KBiHf2O6 (space group Amm2)
functional: SCAN
remark: doubtful: it includes the strain energy of another functional's geometry
formation energy: -2.94 eV/atom

AlInGa2O6 (space group P-3m1)
functional: SevenNet-l3i5 (machine-learned potential)
elastic constant C44: 94.01 GPa
Poisson's ratio (Hill average): 0.339
longitudinal speed of sound in a polycrystal: 6.937 km/s
transverse speed of sound in a polycrystal: 3.424 km/s
elastic Debye temperature: 514.7 K